[HISS] O interstitial defect in the vicinity of the monoclinic HfO2(001)/a-SiO2 interface, 2.1 Å into the monoclinic HfO2 from interface 1, bonded to 1 O at charge +2, bonded to 1 Hf + 2 Si at charge -2 (remark: one site in one model; includes a wider rearrangement of the stack; the defect moves or rebonds away from this site; not converged with the cell's size; the same calculation in HSE06 missed its lab check): U_eff (q = -1) = -0.79 eV
[DD-PBE0] interstitial F in non-crystalline In-Ga oxide of metal ratio In:Ga = 3:1, site where it relaxes to a fluoride ion in charge state -1, F coordinated to two In atoms at 2.06 and 2.17 Å, E_F at the CBM, relative to ½F2 (remark: a learned potential made the glass; not checked against measurements; one site in one model; includes a lasting rearrangement of the glass): formation energy of the defect in the -1 charge state = -3.23 eV
[transition-state theory on PBEsol with r2SCAN+rVV10's prefactor] single Cu adatom on Al(111) with 0.25 ML Ag substituted into the top layer (remark: not checked against measurements; the added element's arrangement is assumed): hop frequency per pathway in the easiest direction at 25 °C = 7.2e+08 s⁻¹, hop frequency per pathway in the easiest direction at 100 °C = 3.8e+09 s⁻¹, hop frequency per pathway in the easiest direction at 250 °C = 2.5e+10 s⁻¹, hop frequency per pathway in the easiest direction at 400 °C = 7.1e+10 s⁻¹
[r2SCAN ΔSCF on r2SCAN+rVV10 geometries] hydroxylated monoclinic HfO2 (-111) facet with 2.3 terminal OH and 2.3 μ-OH groups per nm², F atom (bonded to C) of intact adsorbed CH2F2, θ = 0.76 nm⁻² (remark: its lab check passed, but had no case like this): F 1s core ionization energy (relative to the vacuum level of the surface with no adsorbate, calibrated using one experimental peak) = 693.11 eV
[r2SCAN-D4/SMD//B3LYP-D4] oxidation of the Si–Ge bond in the SiGe cluster model SiH2(GeH3)-GeH3 by HO2⁻ in water, multistep oxidation in 1 M etchant with 4 extra explicit solvent waters (remark: this method missed its lab check): ΔG(separated reactants → reactant complex) at 25 °C = 23.1 kJ mol⁻¹, free energy of the Si–O bond-forming transition state TS1 relative to the isolated reactants at 25 °C = 37.4 kJ mol⁻¹, free energy of the adduct intermediate relative to the isolated reactants at 25 °C = 16.1 kJ mol⁻¹, relative free energy ΔG of transition state 2 (H transfer accompanying Ge–O formation and rupture of Si–Ge and O–O) at 25 °C with the separated reactants taken as zero = 22.3 kJ mol⁻¹, Gibbs energy ΔG of the post-reactive complex relative to the reactants at infinite separation (25 °C) = -409.4 kJ mol⁻¹
[PBEsol ΔSCF on r2SCAN+rVV10 geometries] adsorbate-free Mo (110) facet, Ti atom (bonded to 4 I, and to 4 Mo of the surface) of intact adsorbed TiI4, θ = 0.89 nm⁻² (remark: not checked against measurements; partly dissociated, with a bond stretched by over 18%; at best metastable, as a reacted form is lower; less sure for a transition metal in a compound): core-level Ti 2p3/2 binding-energy shift (relative to Ti bonded to 4 I in gaseous titanium tetraiodide, after adding the adsorbate-free surface's work function) = -4.18 eV
[rev-vdW-DF2] otherwise H-terminated Si(110), band of the Si-H stretch of SiH bonded to three Si (mixed with the antisymmetric Ge-H stretch of GeH3 bonded to Ge; 2 modes per cell) at the reacting site after the step Ge2H6(g) → GeH3* + GeH3* (at two bonded surface atoms (bare Ge and bare Ge)), supercell cross-section 1.3 nm² (remark: not checked against measurements; the product may have lower forms): integrated IR absorption intensity per cell, polarised along the surface normal = 4.7 km/mol
[r2SCAN with a full core hole] amorphous InZnO_x (In/Zn = 1/3), hydroxyl's O at interstitial H (charge +1) (remark: such values missed their lab check; a learned potential made the glass; some sites include a lasting rearrangement of the glass): 8-site average of the K-edge NEXAFS centroid shift for O bonded to 1 In and 2 Zn, with respect to the same atom in the defect-free cell = 0.87 eV, shift of the O K-edge absorption centroid relative to the same atom without the defect, mean over the 12 sites bonded to 3 Zn = 0.91 eV
[HSE06 on r2SCAN geometries] amorphous GaZnO_x (Ga/Zn = 5/1), O atom (bonded to 2 Ga and 2 Zn; 2.80 Å from the defect) at interstitial H (charge -1; as H on metal; nearest metals Ga at 1.6 Å, Zn at 2.2 Å, Zn at 2.8 Å, Ga at 2.9 Å and Ga at 3.0 Å) (remark: such values missed their lab check; a learned potential made the glass; usually not the lowest form at this charge; the sign means little, as η is near 1): electric quadrupole coupling constant C_Q of the O-17 nucleus = 3.19 MHz
[r2SCAN+rVV10] bare rutile TiO2(110), reaction Ti(OiPr)2* + iPrOH(g) → Ti(OiPr)3* + H* (on O) at a top Ti atom (originally bonded to 5 O), 1.15 nm² cell (remark: not checked against measurements; a state may be metastable; sensitive to the slab's thickness): reaction energy of the ligand's uptake = -1.37 eV
[PBEsol] Ru substitution for Al at the coincidence-lattice interface between RhAl(110) and O-terminated α-quartz SiO2(0001), one solute atom per 1.25 nm², with SiO2 strained 0.9% and -1.1% to fit a 10:6 surface-cell match at 0° rotation (remark: not checked against measurements; an idealized interface, with no sites tried inside the SiO2; the partner has distorted): E_seg at the most stable segregation site, relative to a substitutional site in bulk RhAl (negative if bound) = -0.46 eV
[rev-vdW-DF2] surface reaction Ir(CH2CHCH2)(CO)3_ads → Ir(CH2CCH2)(CO)3_ads + H_ads on Ir(111) with 3.1 × 10¹⁴ cm⁻² of preadsorbed CH2CHCH2, cell cross-section 1.61 nm^2 (remark: this method missed its lab check on clean surfaces' barriers; a bond is so stretched that an adsorbate may be little more than its pieces; a ligand is bound by another atom than usual; the barrier may be far too high, as the path may not begin at the reactant's lowest pose): energy barrier for the surface reaction from the adsorbed initial state = 0.47 eV